## cubic Nb (space group Im-3m), unsupported (110) film with a thickness of 0.7 nm, made, 3 atomic layers, with 6.4 F atoms/nm² adsorbed in an ordered layer on the top face
DFT (r2SCAN) results
height of F above the film's highest atom: 1.39 Å
shortest distance from adsorbed F to Nb: 2.22 Å